First-principles data

Q: What does DFT (PBEsol) give for Ir4Bi3SbP4 (space group P1)?
A: The energy of formation is -0.45 eV per atom.

Task: estimate the PET-OMAD-S (machine-learned potential) result for ordered Ga0.8Al0.2Sb (space group I-4m2).
Answer: energy of formation -0.12 eV per atom

Q: What does HSE06 hybrid DFT give for AlB2P2Sb (space group P3m1)?
A: The energy of formation is -0.07 eV per atom.

Q: What does DFT (PBEsol) give for NaLuTe2 (space group R-3m)?
A: The energy of formation is -1.24 eV per atom.

Task: estimate the TPSS result for ferroelectric orthorhombic HfO2 (remark: doubtful: it includes the strain energy of another functional's geometry).
Answer: energy of formation -3.60 eV per atom
Experimentally, HfO2 (phase not stated) has a formation enthalpy of -271.5 kcal/mol (298 K).

Task: estimate the WC result for ZrTa3Al2 (space group Fmm2) (remark: doubtful: it includes the strain energy of another functional's geometry).
Answer: energy of formation -0.17 eV per atom

Q: What does PET-MAD-S 1.6 (machine-learned potential) give for KAuSe (space group Pnma)?
A: The energy of formation is -0.84 eV per atom.

Task: estimate the HSE06 hybrid DFT result for Pt4Au (space group R-3m).
Answer: energy of formation 0.01 eV per atom

Task: estimate the r2SCAN meta-GGA result for Sc3Pt2 (space group P-3m1).
Answer: energy of formation -1.18 eV per atom

Q: What does SCAN give for HfSi2GeO8 (space group Cmm2) (remark: doubtful: it includes the strain energy of another functional's geometry)?
A: The energy of formation is -2.79 eV per atom.

Q: What does r2SCAN+SOC give for La2Ag2SiAl (space group P3m1) (remark: doubtful: it includes the strain energy of another functional's geometry)?
A: The energy of formation is -0.48 eV per atom.

Q: What does r2SCAN+D3(BJ) give for ThOHF (space group R-3m)?
A: The energy of formation is -2.99 eV per atom.

Q: What does MS2 give for LiSnF3 (space group R3m) (remark: doubtful: it includes the strain energy of another functional's geometry)?
A: The energy of formation is -2.41 eV per atom.

Task: estimate the DFT-LDA result for Sn3CSi (space group R3m) (remark: doubtful: it includes the strain energy of another functional's geometry).
Answer: energy of formation 0.57 eV per atom

Q: What does DFT (PBEsol) give for ordered In0.4Al0.6P0.8As0.2 (space group Imm2)?
A: The energy of formation is -0.41 eV per atom.

Q: What does SCAN give for La2Cu (space group P-3m1)?
A: The energy of formation is 0.04 eV per atom.

Task: estimate the r2SCAN meta-GGA result for Hf2Si3C5 (space group I-4m2).
Answer: energy of formation -0.23 eV per atom

Q: What does WC give for BaRh2Sn (space group R-3m) (remark: doubtful: it includes the strain energy of another functional's geometry)?
A: The energy of formation is -0.43 eV per atom.

Q: What does MACE-MPA-0 (machine-learned potential) give for Cd2AlBiO6 (space group R3)?
A: The energy of formation is -1.62 eV per atom.

Task: estimate the SCAN result for TiSn2S3Se3 (space group P3m1) (remark: doubtful: it includes the strain energy of another functional's geometry).
Answer: energy of formation -0.70 eV per atom

Q: What does vdW-DF-C09 give for ordered ZrS1.5Se0.5 (space group C2/m) (remark: doubtful: it includes the strain energy of another functional's geometry)?
A: The energy of formation is -1.72 eV per atom.

Task: estimate the DFT-LDA result for Cs2Sb2OTe3 (space group P1) (remark: doubtful: it includes the strain energy of another functional's geometry).
Answer: energy of formation -0.73 eV per atom

Task: estimate the DFT-LDA result for LaTi2Ga4 (space group I4/mmm).
Answer: energy of formation -0.54 eV per atom

Task: estimate the DFT-LDA result for CoSi2 (space group I4/mcm) (remark: doubtful: it includes the strain energy of another functional's geometry).
Answer: energy of formation -0.49 eV per atom
In experiments on CoSi2 (Fm-3m), the formation enthalpy is -24.6 kcal/mol (298 K).

Task: estimate the DFT (PBEsol) result for Rb4BeP2 (space group R-3m).
Answer: energy of formation -0.34 eV per atom

Q: What does HSE06 hybrid DFT give for Sn3Te4 (space group R-3m) (remark: doubtful: it includes the strain energy of another functional's geometry)?
A: The energy of formation is -0.21 eV per atom.

Task: estimate the PET-OMat-S (machine-learned potential) result for TaIrGe (space group F-43m).
Answer: energy of formation -0.58 eV per atom

Q: What does MS2 give for Ti3AsN2 (space group P63/mmc) (remark: doubtful: it includes the strain energy of another functional's geometry)?
A: The energy of formation is -1.49 eV per atom.

Task: estimate the MACE-MPA-0 (machine-learned potential) result for ordered Ba0.5Ca0.5Sr2InO (space group I4/mmm).
Answer: energy of formation -1.33 eV per atom

Task: estimate the r2SCAN meta-GGA result for AgZr3 (space group P-6m2).
Answer: energy of formation 0.08 eV per atom

Q: What does HSE06 hybrid DFT give for CoPd2Si6 (space group P-3m1) (remark: doubtful: it includes the strain energy of another functional's geometry)?
A: The energy of formation is -0.28 eV per atom.

Task: estimate the PET-OMat-S (machine-learned potential) result for Sc4Si3 (space group I-43d).
Answer: energy of formation -0.71 eV per atom